First-principles data

1. Rb2NiF6 in Fm-3m: r²SCAN+U largest ωLO among the polar modes 675 1/cm